Computed values

We ran r²SCANh on SnZnSe2 (P-6m2) and found that its calculated smallest direct gap is 1.180 eV.
When CdMg3S3Te (P3m1) (-1% biaxial strain in the (0001) plane) is calculated with r2SCAN, the strain normal to the (0001) plane is 0.871 %.
Measurements on unstrained CuZn (Pm-3m) find a band gap of 0 eV (metallic, no gap). We ran WC on CuZn (Pm-3m) (on the lattice of AuZn) and found that its calculated band gap is 0.00 eV.
When Al5C3N (P63/mmc) (+2% uniaxial strain along [0001], other dimensions held) is calculated with PBEsol, the lowest optical phonon at the zone centre (negative if imaginary) is 84.82 cm⁻¹, the mean electronic relative permittivity is 7.346, the long-wavelength refractive index (mean over directions) is 2.710 and the birefringence (extraordinary less ordinary index) is 0.189.